Simulation summary

[DFT-LDA] MgLaAgSi2 (I-4m2): cell volume per atom = 19.2 Å3/atom
[r²SCAN] Nb2TaVSn4Sb4 (I4mm, No. 107): cell volume per atom = 21.6 Å3/atom